Relaxed structures from a DFT study of interstitial O near the interface of Al2O3 on Al0.25Ga0.75N(0001)

They can include metastable forms and reference structures, such as a clean host or a free molecule. Learned potentials proposed many of the starting structures, and made any amorphous part.

A periodic cell (Al142Ga112H8N150O159, charge -1, net moment 1 μB), relaxed in HSE06:
571
Lattice="11.037 11.47 0 -11.92 11.47 0 -0.3357 -0.4538 23.5157" pbc="T T T"
N -8.439 12.355 0.021
N 3.046 12.355 0.019
N -6.352 14.647 0.05
N 2.523 3.999 0.124
N -0.533 4.794 0.124
N -3.641 5.494 0.078
N 0.797 10.09 0.069
N 5.131 14.649 0.052
N 2.086 15.466 0.12
N -0.975 16.26 0.105
N -4.084 16.962 0.074
N 0.357 21.56 0.064
N 0.351 1.683 0.207
N 4.705 6.29 0.21
N -4.565 8.591 0.194
N 6.916 8.594 0.191
N -7.542 9.328 0.24
N -0.09 13.15 0.206
N -3.204 13.864 0.16
N 8.278 13.871 0.165
N 4.262 17.758 0.202
N 1.73 7.082 0.288
N -1.444 7.842 0.337
N 3.944 9.329 0.258
N -2.37 10.918 0.339
N 9.108 10.924 0.332
N -5.393 11.632 0.323
N 6.089 11.634 0.325
N 1.287 18.55 0.279
N -1.885 19.312 0.329
Al -6.756 12.926 0.728
Al 4.727 12.93 0.732
Ga -9.742 13.648 0.727
Ga 1.737 13.649 0.724
Ga -1.45 14.477 0.749
Ga -4.579 15.186 0.688
Ga 6.9 15.19 0.694
Ga -1.006 3.005 0.758
Ga 1.218 5.255 0.808
Ga -1.915 5.999 0.814
Ga -4.951 6.762 0.781
Ga -8.918 10.62 0.755
Ga 2.562 10.624 0.76
Ga -0.528 11.339 0.811
Ga -7.606 15.934 0.77
Ga 3.873 15.935 0.767
Ga 0.772 16.722 0.796
Ga -2.351 17.466 0.801
Ga -5.385 18.234 0.781
Al 3.039 19.044 0.84
Ga -0.091 19.822 0.849
Ga -0.967 22.806 0.806
Al 3.483 7.575 0.85
Ga 0.35 8.353 0.857
Ga -2.821 9.09 0.906
Ga 8.663 9.093 0.898
Al -5.827 9.833 0.856
Al 5.661 9.836 0.864
Al -3.645 12.186 0.886
Al 7.836 12.189 0.886
N -0.969 2.972 2.711
N 4.309 4.492 2.731
N -4.965 6.799 2.739
N 6.516 6.8 2.738
N 3.392 7.563 2.738
N -5.828 9.891 2.746
N -8.934 10.669 2.72
N 2.544 10.671 2.724
N -6.757 12.865 2.676
N 4.722 12.866 2.678
N -9.773 13.641 2.704
N 1.705 13.641 2.701
N -1.411 14.441 2.705
N -4.53 15.196 2.691
N 6.948 15.198 2.695
N 3.866 15.962 2.729
N 2.95 19.032 2.731
N 1.233 5.304 2.762
N -1.874 6.014 2.77
N 0.387 8.309 2.799
N -2.762 9.091 2.822
N 8.719 9.091 2.816
N 5.653 9.893 2.751
N -0.537 11.372 2.755
N 10.942 11.372 2.751
N -3.687 12.153 2.765
N 7.793 12.154 2.764
N 0.791 16.773 2.753
N -2.314 17.483 2.76
N -0.055 19.778 2.792
Ga 2.543 3.977 3.346
Ga -7.619 9.367 3.345
Ga 3.862 9.369 3.349
Al -5.426 11.653 3.338
Al 6.054 11.655 3.34
Al -8.484 12.401 3.336
Al 2.993 12.404 3.338
Ga -6.288 14.664 3.32
Ga 5.188 14.666 3.322
Ga 2.1 15.448 3.343
Ga 0.359 1.698 3.354
Ga -0.535 4.749 3.382
Ga -3.656 5.505 3.359
Ga 4.747 6.285 3.353
Al 1.676 7.046 3.377
Ga -1.417 7.807 3.385
Ga -4.536 8.58 3.405
Ga 6.948 8.58 3.404
Ga 0.803 10.118 3.4
Ga -2.322 10.891 3.394
Ga 9.158 10.89 3.391
Ga -0.083 13.171 3.355
Ga -3.191 13.947 3.353
Ga 8.286 13.948 3.354
Ga -0.976 16.218 3.378
Ga -4.093 16.974 3.355
Ga 4.302 17.755 3.352
Al 1.234 18.515 3.37
Ga -1.857 19.275 3.379
Ga 0.362 21.586 3.395
N -5.402 11.65 5.24
N 6.075 11.652 5.241
N 0.31 1.725 5.313
N -2.7 2.479 5.314
N 2.542 3.98 5.299
N -0.554 4.71 5.342
N -3.672 5.547 5.314
N -6.689 6.316 5.311
N 4.793 6.318 5.311
N 1.663 7.038 5.276
N -1.447 7.84 5.336
N -7.643 9.389 5.298
N 3.836 9.391 5.3
N -10.656 10.13 5.341
N 0.822 10.13 5.346
N -2.309 10.842 5.348
N 9.17 10.842 5.345
N -8.518 12.369 5.255
N 2.957 12.372 5.257
N -0.132 13.196 5.314
N -3.139 13.948 5.314
N -6.278 14.686 5.279
N 5.197 14.687 5.282
N 2.098 15.45 5.296
N -0.995 16.179 5.338
N -4.111 17.017 5.31
N 1.221 18.508 5.27
N -1.888 19.309 5.33
N -4.495 8.564 5.358
N 6.986 8.565 5.355
Ga 2.095 2.195 5.943
Al -0.978 2.961 5.944
Ga -4.069 3.736 5.917
Ga 4.319 4.51 5.891
Ga 1.221 5.256 5.95
Ga -1.878 6.028 5.921
Al -4.954 6.808 5.911
Al 6.53 6.809 5.909
Ga -8.054 7.585 5.916
Ga 3.428 7.586 5.915
Ga 0.345 8.33 5.937
Al -2.748 9.088 5.93
Al 8.733 9.087 5.928
Ga -5.852 9.871 5.915
Ga 5.63 9.872 5.913
Al -8.93 10.634 5.923
Al 2.548 10.637 5.925
Ga -3.638 12.154 5.925
Ga 7.841 12.153 5.922
Ga -6.747 12.902 5.9
Ga 4.729 12.902 5.901
Ga 1.651 13.67 5.95
Al -1.418 14.432 5.948
Ga -4.507 15.207 5.916
Ga 3.871 15.98 5.895
Ga -2.316 17.498 5.922
Ga -0.096 19.799 5.934
Ga -0.091 -0.079 5.96
Ga -0.534 11.394 5.963
Ga 0.778 16.728 5.95
N 4.273 4.503 7.832
N -4.947 6.81 7.799
N 6.537 6.813 7.795
N -2.726 9.103 7.826
N 8.754 9.103 7.823
N -8.909 10.613 7.824
N 2.566 10.615 7.826
N 3.823 15.971 7.837
N -0.056 -0.043 7.916
N 2.061 2.236 7.919
N -0.981 2.912 7.853
N -4.044 3.704 7.869
N 1.253 5.232 7.925
N -1.862 6.016 7.862
N -8.046 7.629 7.867
N 3.434 7.629 7.868
N 0.349 8.32 7.885
N -5.894 9.881 7.863
N 5.586 9.882 7.859
N -0.499 11.426 7.921
N -3.636 12.181 7.885
N 7.842 12.182 7.88
N -6.758 12.921 7.851
N 4.714 12.92 7.852
N 1.615 13.71 7.929
N -1.42 14.381 7.859
N -4.481 15.176 7.868
N 0.81 16.706 7.921
N -2.299 17.485 7.862
N -0.093 19.792 7.88
Ga -6.724 6.304 8.419
Ga 4.764 6.306 8.415
Ga -4.518 8.622 8.437
Ga 6.964 8.625 8.439
Ga -6.289 14.711 8.439
Ga 5.182 14.71 8.439
Al 0.332 1.699 8.535
Al -2.73 2.454 8.457
Al 2.576 3.977 8.478
Ga -0.57 4.724 8.503
Ga -3.639 5.526 8.466
Ga 1.682 7.059 8.507
Ga -1.421 7.797 8.502
Al -7.623 9.382 8.474
Al 3.858 9.386 8.467
Ga -10.668 10.098 8.536
Ga 0.809 10.1 8.534
Ga -2.284 10.891 8.5
Ga 9.195 10.891 8.493
Ga -5.42 11.667 8.505
Ga 6.058 11.668 8.5
Ga -8.523 12.398 8.508
Ga 2.949 12.402 8.515
Al -0.112 13.167 8.549
Al -3.169 13.926 8.459
Al 2.123 15.456 8.496
Ga -1.005 16.196 8.515
Ga -4.075 16.999 8.469
Ga 1.237 18.53 8.512
Ga -1.86 19.267 8.506
N -2.698 2.477 10.338
N -6.708 6.284 10.338
N 4.779 6.289 10.333
N -3.141 13.947 10.341
N 2.659 3.991 10.388
N -3.666 5.538 10.414
N -1.414 7.763 10.447
N -4.537 8.702 10.369
N 6.944 8.71 10.371
N -7.622 9.419 10.372
N 3.856 9.424 10.362
N -2.261 10.887 10.446
N 9.219 10.894 10.436
N -6.31 14.748 10.374
N 5.161 14.742 10.373
N 2.202 15.476 10.409
N -4.104 17.013 10.414
N -1.856 19.234 10.447
N 0.309 1.703 10.481
N -0.599 4.707 10.473
N 1.701 7.034 10.479
N 0.851 10.047 10.498
N -10.624 10.056 10.496
N -5.459 11.68 10.468
N 6.02 11.684 10.459
N -8.548 12.374 10.476
N 2.917 12.375 10.483
N -0.138 13.156 10.499
N -1.035 16.175 10.478
N 1.257 18.52 10.473
Ga -4.075 3.717 10.918
Ga 1.239 5.206 10.892
Ga -4.508 15.196 10.92
Al -1.019 2.943 11.041
Al 4.393 4.572 10.983
Ga -4.973 6.869 10.956
Ga 6.517 6.877 10.967
Ga -7.985 7.6 10.988
Ga 3.504 7.607 10.971
Ga -2.728 9.11 10.997
Ga 8.758 9.115 11
Al -5.881 9.908 10.99
Al 5.597 9.917 10.987
Ga -6.794 12.994 11.031
Ga 4.677 12.987 11.026
Al -1.459 14.413 11.048
Al 3.945 16.035 10.992
Ga 0.791 16.71 10.954
Ga 2.09 2.242 11.062
Ga 0.343 8.259 11.14
Al -8.922 10.614 11.112
Al 2.552 10.609 11.107
Ga -3.634 12.166 11.052
Ga 7.844 12.164 11.051
Ga 1.636 13.726 11.084
Ga -1.938 6.014 11.168
Ga -11.973 11.312 11.157
Ga -0.498 11.291 11.184
Ga -2.37 17.482 11.18
Ga -0.1 19.732 11.157
H -3.595 12.191 12.591
H 7.884 12.186 12.59
O 1.159 4.99 12.72
O -4.86 7.347 12.717
O 6.631 7.371 12.726
O -6.131 9.888 12.732
O 5.332 9.923 12.726
O 6.9 14.82 12.745
O -7.168 16.247 12.745
O 4.332 16.21 12.75
O -7.585 7.461 12.785
O 3.898 7.49 12.768
O -2.396 8.951 12.815
O -7.175 13.519 12.846
O 4.291 13.474 12.845
O -4.579 14.841 12.754
O 0.658 16.6 12.766
O -2.82 20.456 12.818
O -1.07 2.985 12.866
O -8.859 10.824 12.906
O 2.586 10.781 12.902
O -1.525 14.462 12.865
O 1.885 2.435 12.985
O -2.468 6.107 13.004
O 0.242 7.867 13.037
O -0.236 10.715 12.986
O 1.43 13.976 12.992
O -2.918 17.566 12.998
O -0.214 19.411 13.038
O -0.664 22.29 12.962
Al -3.308 7.644 13.554
Al 5.258 14.825 13.632
Al -6.217 14.871 13.629
Al -3.72 19.134 13.564
Al 0.515 3.561 13.674
Al -6.142 8.272 13.702
Al 5.345 8.31 13.698
Al -3.157 14.309 13.746
Al 0.034 15.153 13.689
Al -2.719 2.844 13.753
Al 4.009 6.051 13.795
Al 0.844 6.371 13.784
Al -7.298 10.706 13.83
Al 4.162 10.749 13.833
Al 3.59 17.477 13.804
Al -0.893 9.178 13.943
Al -1.268 20.759 13.896
Al 2.867 13.643 13.981
Al -8.582 13.666 13.983
Al 0.365 17.967 14.008
Al 1.145 11.125 14.191
Al -10.322 11.255 14.187
O -0.359 5.359 14.597
O 2.422 6.179 14.641
O -3.229 12.733 14.616
O 8.264 12.743 14.621
O -0.839 16.709 14.596
O 2.06 17.458 14.658
Al -2.138 5.7 14.791
O -4.489 8.555 14.751
O 6.961 8.578 14.758
O -6.384 11.857 14.813
O 5.119 11.868 14.82
O -7.763 15.035 14.845
Al -2.619 17.149 14.801
O -6.328 6.774 14.903
O 5.115 6.793 14.911
O -7.228 9.289 14.877
O 4.244 9.316 14.861
O 3.745 14.961 14.854
O 0.421 0.884 15.031
O -1.865 7.592 14.982
O 2.67 12.149 14.978
O -8.831 12.217 15.005
O -2.457 19.019 14.988
O -2.437 3.951 15.053
O 0.757 9.611 15.116
O -1.997 10.175 15.106
O 9.505 10.196 15.095
O 0.004 12.204 15.094
O -5.242 14.364 15.087
O 6.284 14.367 15.079
O -2.917 15.391 15.075
O 0.314 21.254 15.093
Al -1.756 11.893 15.258
Al 9.737 11.922 15.266
O 0.874 3.386 15.409
Al -4.878 12.542 15.428
Al 6.624 12.541 15.436
O 0.358 14.744 15.405
O -3.933 5.846 15.541
O -4.427 17.279 15.576
O 0.192 18.796 15.645
Al -3.461 9.533 15.84
Al 8.042 9.524 15.832
Al -4.946 7.235 16.011
Al 6.524 7.241 16.01
Al -3.969 4.132 16.183
Al -4.435 15.577 16.209
Al -0.104 4.755 16.331
Al -0.645 16.073 16.306
Al 2.372 6.353 16.413
O -4.205 10.997 16.401
O 7.31 11.002 16.405
Al -7.408 12.221 16.354
Al 4.089 12.227 16.353
Al 1.873 17.825 16.374
Al 4.042 9.031 16.549
Al 0.558 1.952 16.552
Al -7.425 9.023 16.578
Al 0.098 13.338 16.566
Al -7.567 15.332 16.593
Al 3.901 15.337 16.592
Al 0.494 20.349 16.599
O 2.531 8.1 16.732
O -1.155 1.284 16.793
O -1.715 5.692 16.829
Al 0.998 9.092 16.773
O -1.628 12.703 16.792
O -2.145 17.132 16.802
O 0.752 6.165 16.857
Al -1.814 7.47 16.898
O -8.854 8.044 16.861
Al -2.295 18.919 16.898
O -3.465 8.168 16.977
O -5.76 12.793 17.03
O 5.729 12.79 17.035
O -3.954 19.638 16.995
O -8.091 13.738 17.137
O 3.384 13.729 17.144
O 0.388 17.258 17.089
O 5.306 7.939 17.224
O -6.116 7.962 17.235
O 5.496 15.875 17.228
O 3.27 5.116 17.293
O -0.662 8.773 17.306
O -7.507 10.663 17.305
O 3.961 10.659 17.299
O -5.995 15.854 17.259
O 2.846 16.597 17.298
O -1.188 20.262 17.297
O -0.199 3.422 17.554
O -0.687 14.806 17.575
O -2.981 3.707 17.669
O -3.424 15.151 17.684
Al -4.757 11.739 17.925
Al 6.742 11.739 17.925
Al -1.865 2.388 17.953
O -10.393 12.811 17.988
O 1.064 12.77 18.008
Al -2.313 13.818 17.971
O -9.964 9.752 18.302
O 1.569 9.791 18.366
Al -2.396 5.247 18.56
Al -2.831 16.693 18.571
O -3.44 12.547 18.665
O 8.049 12.576 18.654
Al -8.681 13.692 18.8
Al 2.838 13.702 18.824
O -2.209 18.491 18.847
O -1.745 7.124 18.873
Al -6.418 7.585 18.943
Al 5.066 7.579 18.944
Al -1.602 20.753 18.94
Al -1.204 9.185 18.982
Al -10.378 11.349 19.038
Al 5.443 16.018 19.046
O -5.572 10.7 19.097
O 5.915 10.69 19.083
Al 1.077 11.367 19.11
Al -6.039 16 19.071
O 2.098 3.594 19.22
Al 2.925 5.218 19.247
O -2.797 10 19.231
O 8.702 10.026 19.243
Al -7.389 10.568 19.219
Al 4.093 10.564 19.212
O -0.635 10.897 19.204
O 1.662 15.048 19.215
Al 2.468 16.698 19.209
O -1.068 22.446 19.177
Al 0.272 3.373 19.34
O 4.645 5.916 19.312
O -7.728 8.743 19.298
O 3.744 8.728 19.276
Al -0.165 14.792 19.348
O 4.206 17.391 19.315
O 1.681 6.56 19.364
O 1.224 18.037 19.378
O -0.938 2.088 19.491
O -0.838 4.85 19.503
Al 1.946 8.362 19.533
O -8.532 11.981 19.456
O 2.963 11.988 19.478
O -1.372 13.494 19.508
O -7.152 14.655 19.546
O 4.357 14.656 19.537
O -1.276 16.264 19.541
Al 1.484 19.846 19.474
O -3.952 5.118 19.577
Al -2.082 11.831 19.58
Al 9.404 11.884 19.581
O -4.399 16.565 19.589
Al -0.184 6.574 19.707
Al -4.376 9.595 19.737
Al 7.123 9.589 19.722
Al -0.643 18.031 19.699
O -4.995 8.007 19.823
O 6.489 8.007 19.815
O -0.365 19.896 19.946
O 0.12 8.423 19.972
O -10.34 11.107 21.005
O 1.147 11.114 21.024
O 0.538 3.532 21.225
O 3.036 5.035 21.181
O -7.501 10.538 21.2
O 3.988 10.525 21.197
O -5.224 13.461 21.236
O 6.267 13.467 21.239
O 0.104 14.96 21.231
O 2.594 16.5 21.167
O -9.451 8.582 21.32
O -2.649 11.98 21.304
O 8.845 12.003 21.305
O 2.047 8.582 21.354
O -8.534 13.66 21.433
O 2.967 13.666 21.43
Al -6.714 14.315 21.418
Al 4.78 14.325 21.418
O -6.14 16.14 21.431
O 5.345 16.145 21.433
O -2.554 3.767 21.487
Al -3.899 5.042 21.517
O -0.673 6.284 21.469
O -4.255 9.665 21.508
O 7.232 9.668 21.497
Al -8.759 11.834 21.545
Al 2.745 11.839 21.547
O -3.002 15.22 21.487
Al -4.34 16.504 21.516
O -1.118 17.75 21.463
O -3.471 6.837 21.616
O -6.667 7.552 21.61
O 4.817 7.552 21.608
O -1.465 9.188 21.637
Al 0.47 9.511 21.631
O -3.912 18.305 21.614
O -1.902 20.666 21.65
Al 0.025 20.98 21.617
Al -0.896 4.463 21.722
Al 1.797 15.019 21.747
Al -1.336 15.919 21.683
Al 2.231 3.55 21.753
Al -4.87 7.984 21.762
Al 6.618 7.987 21.758
Al -3.605 13.496 21.778
Al 7.882 13.509 21.786
Al 4.013 17.277 21.841
Al 4.46 5.806 21.856
Al -7.829 8.917 21.876
Al 3.669 8.918 21.905
Al -1.862 7.454 22.025
Al -2.744 10.381 22.036
Al 8.741 10.392 22.026
Al -2.3 18.926 22.015
H 0.009 1.208 22.703
H -0.431 12.677 22.702
H 1.365 6.653 22.785
H -5.703 11.16 22.815
H 5.781 11.162 22.817
H 0.919 18.122 22.776
